First-principles data

Ag in Fm-3m, isolated [110] nanowire with a diameter of 0.48 nm, made, 3 atoms per repeat; DFT-r2SCAN (remark: not checked against measurements); excess energy over the bulk crystal (0 K): 1.098 eV/atom; excess energy per nominal surface area (0 K): 1.21 J/m²
Ir in Fm-3m, unsupported 0.44-nm-thick nanosheet with (111) faces, made, 2 atomic layers; RPBE on rescaled r2SCAN geometries (remark: not checked against measurements); excess energy over the bulk crystal (0 K): 0.859 eV/atom; excess energy per nominal surface area (0 K): 2.10 J/m²